{"compound": "B4PAsSb2", "space_group": "R3m", "system": "(11-20) surface, 3.5 Å film", "method": "HSE06", "computed smallest direct gap [eV]": 2.079}